Simulation summary

| crystal | symmetry | method | formation energy from the elements [eV atom⁻¹] |
|---|---|---|---|
| Ti2NbMoN2 | No. 44 | PET-OMAD-S (machine-learned potential) | -1.10 |
| Mg6GeO8 | Fm-3m | PBEsol | -2.65 |